DFT results

Q: What does DFT-r2SCAN give for Cl on O's site next to Cl on O's site in Cu2O (space group Pn-3m) (charge 0, atom: O with 4 Cu at 1.81 to 2.03 Å, 2.0 Å from the defect)?
A: The net Bader charge on O in the ground state is -1.10 e and the change in O Bader charge relative to the perfect crystal is 0.00 e.

Task: estimate the r2SCAN on r2SCAN+rVV10 geometries result for a surface O atom (bonded to H and Si, and to Zr of the adsorbate; level with the adsorbate-free surface's top heavy atom) beside the adsorbed product of the step O-Zr(NEtMe)3* + O3 → O-Zr(NEtMe)2(NMeCHMe-OOOH)* (earlier: Zr(NEtMe)4 binds at O-H and loses NEtMe as HNEtMe) on (101) face of alpha-cristobalite SiO2 carrying 4.9 hydroxyls per square nanometre as single silanols (θ = 0.61 nm⁻²) (remark: the product may have lower forms).
Answer: O Bader charge (ground state) -1.48 e and atoms-in-molecules (AIM) charge on O with the core vacancy present and its charge counted -0.90 e

Task: estimate the r2SCAN on r2SCAN+rVV10 geometries result for an O atom (bonded to C; O-C 1.17 Å; one of 3 alike) of intact adsorbed W(CO)6 on bare, unpassivated (10-10) GaN (θ = 1.01 nm⁻²) (remark: at best metastable, as a reacted form is lower).
Answer: O Bader charge (ground state) -1.19 e, atoms-in-molecules (AIM) charge on O with the core vacancy present and its charge counted -0.74 e, Bader electrons gained by the adsorbate upon core-hole creation (overestimates the charge transfer) 0.26 and range of initial-state O 1s core-level shifts among like atoms (max − min) 0.20 eV

Task: estimate the r2SCAN on r2SCAN+rVV10 geometries result for a surface O atom (bonded to 2 Al; accepting an H bond from N; 2.3 Å below the adsorbate-free surface's top heavy atom) beside reacted Zr(NEtMe)4 (turned into C12H33N4Zr (with H from the slab, on O)) on amorphous Al2O3 bearing 7.2 OH groups per square nanometer (θ = 0.45 nm⁻²) (remark: one small patch, and a learned potential made the glass; the surface is metastable, as it has a lower form; other products may be lower).
Answer: O Bader charge (ground state) -1.62 e and atoms-in-molecules (AIM) charge on O with the core vacancy present and its charge counted -0.91 e

Task: estimate the r2SCAN on r2SCAN+rVV10 geometries result for a surface O atom (bonded to 2 H and Hf; donating an H bond to Cl, donating an H bond to O; 2.8 Å below the adsorbate-free surface's top heavy atom) beside reacted WCl6 (split into Cl5W (on Hf and O) and Cl (on Hf)) on amorphous HfO2 with 6.7 OH per nm² (coverage 0.84 per nm²) (remark: one small patch, and a learned potential made the glass; other products may be lower).
Answer: O Bader charge (ground state) -1.33 e and atoms-in-molecules (AIM) charge on O with the core vacancy present and its charge counted -0.88 e

Task: estimate the r2SCAN on r2SCAN+rVV10 geometries result for an O atom (in C2H2F3O2; bonded to H and C) of reacted CF3COOH (turned into C2H2F3O2 (with H from the slab, on Si)) on Si(111) with a full monolayer of H, one bound to each top Si atom (θ = 0.87 nm⁻²) (remark: other products may be lower).
Answer: O Bader charge (ground state) -1.18 e, atoms-in-molecules (AIM) charge on O with the core vacancy present and its charge counted -0.73 e and Bader electrons gained by the adsorbate upon core-hole creation (overestimates the charge transfer) 0.12

Task: estimate the DFT-r2SCAN result for the Hf_Zr-Hf_Zr associate in m-zirconium oxide (in the q = 0 charge state).
Answer: O Bader charge averaged over 2 atoms located 1.3 Å from the center of the defect -1.36 e, O Bader charge averaged over 2 atoms located 2.8 Å from the center of the defect -1.30 e, O Bader charge averaged over 2 atoms located 2.9 Å from the center of the defect -1.36 e, O Bader charge averaged over 2 atoms located 3.1 Å from the center of the defect -1.36 e, O Bader charge averaged over 2 atoms located 3.3 Å from the center of the defect -1.30 e and O Bader charge averaged over 2 atoms located 3.9 Å from the center of the defect -1.30 e

Q: What does r2SCAN on r2SCAN+rVV10 geometries give for an O atom (bonded to H and C, and to Ga of the surface; donating an H bond to O) of intact adsorbed iPrOH on bare β-Ga2O3(010) (coverage 0.73 per nm²) (remark: the surface is metastable, as it has a lower form)?
A: The O Bader charge (ground state) is -1.22 e, the atoms-in-molecules (AIM) charge on O with the core vacancy present and its charge counted is -0.74 e and the Bader electrons gained by the adsorbate upon core-hole creation (overestimates the charge transfer) is 0.23.